Computed values

Compound & Space group & System & Theory & Remark & Result \\
\hline
ordered Cd$_{0.5}$Zn$_{0.5}$O & R3m, rhombohedral & (11$\bar{2}$0) biaxial strain, ε$_∥$ = +1%, ε$_⊥$ = 0 & SevenNet-l3i5+D3(BJ) (machine-learned potential) & without LO-TO splitting & highest zone-center phonon frequency 523 cm⁻¹ \\
Cd$_2$Si$_2$P$_3$I$_3$ & Cm, monoclinic & - & rev-vdW-DF2 & - & density 5.003 g/cm³; mean distance to the nearest neighbour 2.596 Å; lattice constant a 20.84 Å; lattice constant b 3.736 Å; lattice constant c 6.565 Å; β of the conventional cell 101.5 ° \\